{"compound": "solid Al(C4H14BN2)2H (C4H14BN2 has SMILES CN(C)[BH2-]N(C)C)", "system": "molecular crystal, space group Pnn2, 2 formula units per primitive cell, an ordered model of a disordered crystal", "method": "rev-vdW-DF2", "average Al-N bond distance [Å]": 2.035, "min. intermol. H-H dist. [Å]": 2.17, "intermolecular d_min(B···H) [Å]": 3.09, "intermolecular d_min(C···H) [Å]": 3.03}
{"compound": "hydroxyl-terminated α-Al2O3(0001) at a bridging OH coverage of 15.3 nm⁻²", "system": "C atom (bonded to H, O and 2 C; C-O 1.41 Å, C-C 1.52 Å) of intact adsorbed Ti(OiPr)4, adsorbate coverage of 0.73 per nm²", "method": "PBEsol ΔSCF on r²SCAN+rVV10 geometries", "remark": "not checked against measurements", "core-level C 1s binding-energy shift (relative to C bonded to H, O and 2 C in gaseous Ti(OiPr)4) [eV]": -0.15}